Simulation summary

formula & system & method & remark & result \\
\hline
N-decorated O vacancy near the interface of amorphous ZrO2 on amorphous SiO2 & 0.3 Å into the amorphous ZrO2 from interface 1 & DFT-HSE06 & one site in one model; a metastable level; this method missed its lab check & (+1/0) charge transition level above the VBM of amorphous ZrO2 1.84 eV; (0/-1) charge transition level above the VBM of amorphous ZrO2 1.69 eV \\
interstitial hydrogen near the interface between amorphous ZrO2 and the underlying amorphous Al2O3 & 0.3 Å into the amorphous Al2O3 from interface 2, bonded to 1 O at charge +1, bonded to 2 Zr at charge -1 & DFT-HSE06 & one site in one model; a metastable level; the H stays a proton, with its electrons on the stack's own atoms; this method missed its lab check & (0/-1) charge transition level above the VBM of amorphous ZrO2 2.42 eV; E_C − E_t (0/-1, a-ZrO2) 2.64 eV; (0/-1) charge transition level above the VBM of amorphous Al2O3 2.03 eV; E_C − E_t (0/-1, a-Al2O3) 3.41 eV \\